First-principles data

## O5 Sc6 in C2/m, neutral vacancy on the oxygen sublattice (site 2 of 3), supercell size: 33 atoms
HISS results
electronic DOS in a window of about ±0.4 eV centered on the Fermi energy: 0.398 states/eV per atom

## Sc2IrAg in Fm-3m, (110) surface, 6.9 Å film
r2SCAN results
γ_surf: 1.4 J/m²

## Co5 Mo1 in P-62m, (10-10) facet, t_film = 7.5 Å
PBEsol results
γ_surf: 3.3 J/m²

## Hf3 Se7 Te1 Zr1 in P3m1, neutral vacancy on the hafnium sublattice (site 2 of 3), supercell size: 36 atoms
HSE06+D3(BJ) results
electronic DOS in a window of about ±0.4 eV centered on the Fermi energy: 0.207 states/eV per atom

## TiNbPd14 in Cmmm
HSE06 results
formation enthalpy: -0.4 eV per atom

## Ge1 O8 Sn3 in C222, neutral vacancy on the oxygen sublattice (site 2 of 3), supercell size: 36 atoms
HSE06 results
calculated widest gap in the density of states around E_F: 1.991 eV
calculated HOMO-LUMO gap: 1.991 eV

## Be2 Mg1 S3 in Cc, (010) facet, t_film = 5.5 Å
evGW0@PBEsol results
calculated VBM–CBM gap: 5.4 eV

## L10 FeNi in P4/mmm, (110) surface, 3.5 Å film
LDA results
remark: doubtful: it includes the strain energy of another functional's geometry
γ_surf: 3.3 J/m²

## Cu2 Ga1 In1 S4 in I-42m
HSE06 results
calculated widest gap in the density of states around E_F: 1.492 eV
calculated HOMO-LUMO gap: 1.492 eV

## Ge1 Se3 Sn1 in P21/c, neutral germanium-on-tin antisite, supercell size: 40 atoms
HSE06 results
calculated widest gap in the density of states around E_F: 1.527 eV
calculated HOMO-LUMO gap: 1.527 eV

## titanite-type CaGe2O5 in C2/c, cobalt-on-calcium substitution, on 1 of 4 sublattice sites
HSE06 results
calculated widest gap in the density of states around E_F: 4.441 eV
calculated HOMO-LUMO gap: 4.441 eV
cell spin magnetic moment: 3 Bohr magnetons
maximum atom-resolved spin moment: 2.709 Bohr magnetons

## InTaOBr4 in C2
LDA results
m_e*: 0.68 m_0